Calculated properties

RbGeVI$_{6}$ [P312] by r2SCAN+U+rVV10 shifted to the HSE06 gap → static index of refraction (electronic only) 2.29, optical dielectric constant 5.24, RI at 589 nm 2.34, Δn (long-wavelength limit) 0.297, birefringence at 589 nm 0.120, photon energy hν at the 1 per micron onset of direct absorption 1.37 eV
RhGeS$_{3}$ [C2/m] by r2SCAN+rVV10 shifted to the HSE06 gap → static index of refraction (electronic only) 3.32, optical dielectric constant 11.0, RI at 589 nm 2.84, Δn (long-wavelength limit) 0.985, birefringence at 589 nm 1.065, photon energy hν at the 1 per micron onset of direct absorption 1.25 eV
Fe$_{2}$EuCl$_{8}$ [P2/c] by r2SCAN+U+rVV10 shifted to the HSE06 gap → static index of refraction (electronic only) 2.14, optical dielectric constant 4.60, RI at 589 nm 1.34, Δn (long-wavelength limit) 0.429, birefringence at 589 nm 0.671, photon energy hν at the 1 per micron onset of direct absorption 1.19 eV
KCo5Se8 [C2/m] by r2SCAN shifted to the HSE06 gap → static index of refraction (electronic only) 4.58, optical dielectric constant 21.0, RI at 589 nm 3.10, Δn (long-wavelength limit) 0.725, birefringence at 589 nm 0.846, photon energy hν at the 1 per micron onset of direct absorption 0.96 eV
CeUH2Br4 [P-6m2] by r2SCAN+rVV10 shifted to the HSE06 gap → static index of refraction (electronic only) 2.00, optical dielectric constant 4.00, RI at 589 nm 2.05, Δn (long-wavelength limit) 0.104, birefringence at 589 nm 0.122, photon energy hν at the 1 per micron onset of direct absorption 2.57 eV
BeLi$_{4}$Br$_{6}$ [Cc] by r2SCAN+rVV10 shifted to the HSE06 gap → static index of refraction (electronic only) 1.74, optical dielectric constant 3.02, RI at 589 nm 1.77, Δn (long-wavelength limit) 0.003, birefringence at 589 nm 0.004, ν$_{d}$ 40
C10H14DyN3O10 [P-1] by r2SCAN+rVV10 shifted to the HSE06 gap → static index of refraction (electronic only) 1.67, optical dielectric constant 2.79, RI at 589 nm 1.70, Δn (long-wavelength limit) 0.145, birefringence at 589 nm 0.161, ν$_{d}$ 29
Cr$_{2}$TlK$_{3}$O$_{8}$ [P$\bar{3}$m1] by r2SCAN shifted to the HSE06 gap → static index of refraction (electronic only) 1.97, optical dielectric constant 3.89, RI at 589 nm 2.07, Δn (long-wavelength limit) 0.012, birefringence at 589 nm 0.002, ν$_{d}$ 12
UK$_{2}$Cl$_{5}$ [Pnma] by r2SCAN+U shifted to the HSE06 gap → static index of refraction (electronic only) 1.74, optical dielectric constant 3.02, RI at 589 nm 1.78, Δn (long-wavelength limit) 0.020, birefringence at 589 nm 0.029, ν$_{d}$ 24
Sr2CaTi3O9 [Fmm2] by r2SCAN shifted to the HSE06 gap → static index of refraction (electronic only) 2.23, optical dielectric constant 4.96, RI at 589 nm 2.31, Δn (long-wavelength limit) 0.006, birefringence at 589 nm 0.004, ν$_{d}$ 19
BeZnTe$_{2}$ [R3m] by r2SCAN+rVV10 shifted to the HSE06 gap → static index of refraction (electronic only) 2.66, optical dielectric constant 7.09, RI at 589 nm 2.85, Δn (long-wavelength limit) 0.029, birefringence at 589 nm 0.036, ν$_{d}$ 12
Sb$_{3}$AsS$_{6}$ [P2$_{1}$/m] by r2SCAN+rVV10 shifted to the HSE06 gap → static index of refraction (electronic only) 3.45, optical dielectric constant 11.9, RI at 589 nm 3.86, Δn (long-wavelength limit) 0.603, birefringence at 589 nm 1.010, photon energy hν at the 1 per micron onset of direct absorption 1.00 eV